Simulation summary

## Ag1 Ni2 Si4 in R-3m, No. 166
r2SCAN results
elastic shear modulus: 59.5 GPa
modulus of elasticity in tension: 156 GPa
Poisson's ratio: 0.31
mass density: 5.64 g cm⁻³
bulk modulus B: 138 GPa
universal anisotropy index A^U: 0.83